- Cu–0.15% Zr with a grain size of 200 nm and Σ5(310) grain boundaries: GGA-PBE Ea of the host metal in the covered GB 1.36 eV, ΔE (segregation) -1.80 eV